With DFT-r2SCAN, we obtain for the H interstitial next to F substituting for O in magnesium oxide (MgO) (in the q = 0 charge state) an average Bader charge of 3 Mg atoms 2.1 Å from the defect center of 1.66 e, an average Bader charge of 3 Mg atoms 2.4 Å from the defect center of 1.67 e, an average Bader charge of 3 O atoms 3.0 Å from the defect center of -1.66 e, an average Bader charge of 3 O atoms 3.2 Å from the defect center of -1.66 e, a Bader charge of one Mg atom 3.5 Å from the defect center of 1.67 e and a Bader charge of one Mg atom 3.8 Å from the defect center of 1.67 e. With DFT-r2SCAN, we obtain for Mg_Ru substitutional defect in amorphous Ru<sub>50</sub>Ta<sub>50</sub> (mean value over the sites sampled) (remark: a learned potential made the glass) an atoms-in-molecules (AIM) charge on Mg of 1.55 e, a V<sub>B</sub>(Mg) of 4.9 Å³, a magnetic moment on Mg of 0.0 μ_B and a nearest-neighbor distance of Mg of 2.57 angstrom. With r2SCAN (VASP), we obtain for Mg substituting for Ga at the (110) antiphase boundary in gallium arsenide (GaAs) in F-43m (after in-plane rigid-body translation from the ideal configuration, in the -1 charge state) a Bader charge of Mg at the site nearest the fault plane of 1.5 e, a minimum Mg–Ga separation for the site nearest the fault plane of 2.520 angstrom, an off-center displacement of Mg at the site closest to the fault plane of 0.14 angstrom, a Bader charge on Mg in the bulk-like region far from the fault of 1.5 e, a shortest Mg–As bond length far from the fault of 2.532 angstrom and a Mg off-site displacement (far from the fault plane) of 0.00 angstrom. With DFT-r2SCAN, we obtain for Na substituting for Zn next to Mg substituting for Zn in zinc oxide (ZnO) (charge -1, atom: Mg with 4 O at 1.91 to 1.97 Å, part of the defect) a ground-state q<sub>Bader</sub>(Mg) of 1.66 e.